Simulation summary

Compound	System	Theory	Remark	Result
α-cristobalite SiO2(101) with 4.9 single silanols per nm²	reaction O-Cu(acac)* + H2O → O-Cu(OH)* + Hacac (co-reactant's ligand exchange; following O-H* + Cu(acac)2 → O-Cu(acac)* + Hacac; the grafted Cu is bonded to one O of the surface), 1.63 nm² cell	r²SCAN+rVV10	not checked against measurements	adsorption energy before reaction (negative if bound) -0.98 eV; reaction energy (from the separated reactants to the separated products) 1.01 eV; reaction energy (from the separated reactants to the adsorbed products, before desorption) 0.19 eV; desorption energy of the gaseous product 0.82 eV
ZnF<sub>2</sub>(110) plus one ZnF<sub>2</sub> unit	ligand transfer F* + Hhfac → hfac* + HF, which hands hfac to the added Zn atom (originally bonded to 5 F), 1.65 nm^2 surface supercell	ωB97M-V//r²SCAN+rVV10	not checked against measurements	adsorption energy before reaction (negative if bound) -1.42 eV; reaction energy (from the separated reactants to the separated products) -0.93 eV; reaction energy (from the separated reactants to the adsorbed products, before desorption) -1.25 eV; desorption energy of the gaseous product 0.31 eV
F-Si(100) surface (2×1, 1 F on each dimer atom)	etch step (*Si)2(*SiF)SiF + HF(g) → (*Si)2SiF2 + *SiHF (HF breaking the Si-Si dimer bond; biaxially strained by +2%), supercell cross-section 1.23 nm²	rev-vdW-DF2//r²SCAN+rVV10	not checked against measurements	adsorption energy before reaction (negative if bound) -0.37 eV
GaP(110) at zero adsorbate coverage	etch step SOCl2(g) → Cl (on 1 Ga) + SOCl (on 1 P) (SOCl2 breaking its S-Cl bond), 1.25 nm^2 surface supercell	r²SCAN+rVV10	not checked against measurements	adsorption energy before reaction (negative if bound) -0.81 eV; reaction energy (from the separated reactants to the product) -1.79 eV
fluorinated (110) face of rutile-phase SnO<sub>2</sub> carrying 9.3 fluorine atoms per square nanometer	ligand transfer F* + Si(CH3)4 → CH3* + SiF(CH3)3, which hands CH3 to a top Sn atom (originally bonded to 5 O and 1 F), 1.29 nm^2 surface supercell	rev-vdW-DF2//r²SCAN+rVV10	not checked against measurements; sensitive to the slab's thickness	adsorption energy before reaction (negative if bound) -0.50 eV; reaction energy (from the separated reactants to the adsorbed products, before desorption) -0.70 eV; reaction energy (from the separated reactants to the separated products, in the surface's lowest form found) -1.21 eV
Ge(111) surface with H termination	reaction GaCl3(g) + H* → GaCl2* + HCl(g) (exchange with a surface group; the two bonds swap partners) at a surface Ge atom, periodic surface cell, 1.25 nm²	ωB97M-V//r²SCAN+rVV10 with a CCSD(T) cluster correction	not checked against measurements	adsorption energy before reaction (negative if bound) -0.62 eV; reaction energy (from the separated reactants to the separated products) -0.01 eV; reaction energy (from the separated reactants to the adsorbed products, before desorption) -0.28 eV; desorption energy of the gaseous product 0.27 eV
F-terminated β-Ga<sub>2</sub>O<sub>3</sub>(010) (11.6 F/nm²)	ligand transfer F* + AlCl(CH3)2 → CH3* + AlFCl(CH3), which hands CH3 to a top Ga atom (originally bonded to 3 F and 2 O; already with 2 CH3 in place of as many F; already 2.8 Å from its original site), 1.37 nm^2 surface supercell	rev-vdW-DF2//r²SCAN+rVV10	not checked against measurements; the surface is metastable, as it has a lower form	adsorption energy before reaction (negative if bound) -1.56 eV
H-saturated diamond(111) surface with each top C bearing one H	etch step (*C)3CH + F(g) → (*C)3C• + HF(g) (F• taking H), 0.88 nm^2 surface supercell	r²SCAN+rVV10	not checked against measurements; its electronic state is in doubt; the gas has taken charge in one state, which semilocal DFT tends to put too low	adsorption energy before reaction (negative if bound) -1.60 eV
hydroxylated bixbyite In2O3(111), with 3.4 bridging OH per nm²	reaction O-H* + Ga(NMe2)3 → O-Ga(NMe2)2* + HNMe2 (first ligand exchange), 1.78 nm² cell	HSE06-D3(BJ)//r²SCAN+rVV10	not checked against measurements; a more strongly bound state lies off this path	adsorption energy before reaction (negative if bound) -2.86 eV
amorphous Si<sub>3</sub>N<sub>4</sub> with 4.3 × 10¹⁴ F/cm² and 4.3 × 10¹⁴ NH/cm²	etch step (*N)SiF3 + H(g) → *N• + SiHF3(g) (H• breaking the last Si-N back bond, from the Si side; once the site has reacted with 2 HF), site Si initially bonded to F (1.57 Å), F (1.58 Å), F (1.58 Å) and N (1.67 Å), breaking the 1.67 Å bond, 1.16 nm² cell	r²SCAN+rVV10	not checked against measurements; one patch of a glass that a learned potential made; one site of one small amorphous model; the surface is metastable, as it has a lower form	adsorption energy before reaction (negative if bound) -0.11 eV
otherwise H-terminated Ge(001)-(2×1)	reaction Si3H8(g) → SiH(SiH3)2* + H* (dissociative adsorption; SiH(SiH3)2 goes to the Ge atom and H to the Sn atom) at the two atoms of one dimer (bare Ge and bare Sn), periodic surface cell, 2.56 nm²	HSE06-D3(BJ)//r²SCAN+rVV10	not checked against measurements	adsorption energy before reaction (negative if bound) -0.86 eV; reaction energy (from the separated reactants to the product) -1.95 eV
F-covered amorphous Al<sub>2</sub>O<sub>3</sub> (7.2 F atoms/nm²)	ligand transfer F* + AlCl2(CH3) → Cl* + AlFCl(CH3), which hands Cl to a top Al atom (originally bonded to 2 O and 2 F), 1.11 nm^2 surface supercell	ωB97M-V//r²SCAN+rVV10	not checked against measurements; one patch of a glass that a learned potential made; the surface is metastable, as it has a lower form	adsorption energy before reaction (negative if bound) -1.92 eV; reaction energy (from the separated reactants to the separated products) -0.03 eV; reaction energy (from the separated reactants to the adsorbed products, before desorption) -1.47 eV; desorption energy of the gaseous product 1.44 eV
otherwise clean GaN(11-20)	reaction NH3(g) + C2H5* → NH2* + C2H6(g) (exchange with a surface group; the molecule's H atom bonds to the surface group's C atom, and the rest of the molecule stays on the surface) at a surface Ga atom, a neighbouring N bears H, 1.14 nm² cell	RPBE//r²SCAN+rVV10	not checked against measurements	adsorption energy before reaction (negative if bound) -1.22 eV; reaction energy (from the separated reactants to the separated products) 0.09 eV; reaction energy (from the separated reactants to the separated products, at the best site found) -0.69 eV; reaction energy (from the separated reactants to the adsorbed products, before desorption) 0.35 eV; desorption energy of the gaseous product -0.26 eV
OH- and H-capped Si<sub>0.5</sub>Ge<sub>0.5</sub>(100) (each dimer's Si bearing OH, its Ge bearing H, on alternate sides of the row)	etch step (*GeH)(*Si)2Si(OH) + HF(g) → (*Si)2SiF(OH) + *GeH2 (HF breaking the Si-Ge dimer bond), r(Si–O) 1.66 Å, r(Si–Si) 2.35 and 2.37 Å, r(Si–Ge) 2.47 Å in the initial state, 1.22 nm² cell	RPBE//r²SCAN+rVV10	not checked against measurements; one random arrangement of the alloy	adsorption energy before reaction (negative if bound) -0.31 eV; reaction energy (from the separated reactants to the product) -0.90 eV
clean (-111) face of m-HfO<sub>2</sub>	reaction Si2H6 → SiH3* + SiH3* (dissociative adsorption), slab area 1.31 nm² per cell	HSE06-D3(BJ)//r²SCAN+rVV10	not checked against measurements	adsorption energy before reaction (negative if bound) -1.27 eV; reaction energy (from the separated reactants to the product) -1.69 eV
bare (001)-oriented monoclinic ZrO<sub>2</sub> surface	etch step *Zr + *OH + HBr(g) → *Zr-Br + H2O(g) (HBr turning OH into H2O; once the site has reacted with 1 HBr), supercell cross-section 1.07 nm²	r²SCAN+rVV10	not checked against measurements; the surface is metastable, as it has a lower form	adsorption energy before reaction (negative if bound) -0.51 eV
amorphous Si<sub>2</sub>N<sub>2</sub>O terminated with 1.7 NH<sub>2</sub>, 3.4 OH and 3.4 NH groups per nm²	etch step (*NH)(*O)SiF2 + HCl(g) → (*NH)SiClF2 + *OH (HCl breaking the Si-O back bond; once the site has reacted with 1 HF), at the Si initially bonded to F at 1.58 and 1.60 Å, O at 1.62 Å and N at 1.68 Å, breaking its 1.62 Å bond, 1.18 nm² cell	RPBE//r²SCAN+rVV10	not checked against measurements; a proton is already shared or passed in the adsorbed state; one patch of a glass that a learned potential made; one site of one small amorphous model; the surface is metastable, as it has a lower form	adsorption energy before reaction (negative if bound) -0.41 eV
fluorinated wurtzite ZnO(10-10), with 11.9 F per nm²	ligand transfer F* + SiBr(CH3)3 → Br* + SiF(CH3)3, which hands Br to a top Zn atom (originally bonded to 4 F and 1 O), 1.34 nm² cell	rev-vdW-DF2//r²SCAN+rVV10	not checked against measurements; the surface is metastable, as it has a lower form	adsorption energy before reaction (negative if bound) -0.68 eV; reaction energy (from the separated reactants to the separated products) -1.08 eV; reaction energy (from the separated reactants to the adsorbed products, before desorption) -1.03 eV; desorption energy of the gaseous product -0.05 eV
bare Ta(110)	reaction HfCl4 → HfCl3* + Cl* (dissociative adsorption), 1.23 nm² cell	RPBE//r²SCAN+rVV10	not checked against measurements	adsorption energy before reaction (negative if bound) -1.10 eV; reaction energy (from the separated reactants to the product) -1.16 eV
CaF2(111)	ligand transfer F* + AlCl(CH3)2 → CH3* + AlFCl(CH3), which hands CH3 to a top Ca atom (originally bonded to 7 F), 1.52 nm² cell	rev-vdW-DF2//r²SCAN+rVV10	not checked against measurements	adsorption energy before reaction (negative if bound) -1.50 eV; reaction energy (from the separated reactants to the separated products) 1.21 eV